Crystal & Space group & Functional & Work function Φ [eV] \\
\hline
Au3 Zr1 (001) & Pmmn, #59 & PBEsol & 4.66 \\